{"compound": "gaseous ZrF4(NCMe)", "system": "name: (acetonitrile)tetrafluorozirconium", "method": "binary-encounter-Bethe (BEB) theory on G0W0 levels//ωB97X-D3(BJ)", "remark": "not checked against measurements", "maximum total electron-impact ionization cross section [Å²]": 14.6, "peak position of the electron-impact ionization cross section [eV]": 102}
{"compound": "F transfer from adsorbed SiH3F to the Ni/Si-terminated NiSi(010) surface (unit cell with b < a < c) to give SiH3* and F*", "method": "r2SCAN+rVV10//rev-vdW-DF2", "remark": "not checked against measurements; a pose with a barely broken bond is lower", "reaction energy at infinite separation of the adsorbed species [eV]": -0.56}
{"compound": "ordered Ga0.25Al0.75P", "space_group": "P-43m, no. 215", "system": "boron interstitial defect, an ordered alloy", "method": "HSE", "remark": "a lower state may be missing; a charge may not be stable; this method missed its lab check", "(0/+1) defect level above the top of the valence band [eV]": 1.73, "donor ionization energy (0/+1) [eV]": 0.58, "acceptor ionization energy (−1/0) [eV]": 1.86, "(−1/0) defect level below the bottom of the conduction band [eV]": 0.45}
{"compound": "ZnF2(110)", "system": "reaction Zn* + 2 F* + Htfac(g) → Zn vacancy + ZnF(tfac)(g) + HF(g) (tfac = trifluoroacetylacetonate) at a top Zn atom (originally bonded to 5 F), 1.65 nm² cell", "method": "HSE06-D3(BJ)//r2SCAN+rVV10", "remark": "r2SCAN+rVV10 missed its lab check on which materials etch", "overall reaction energy per atom removed [eV]": 3.08}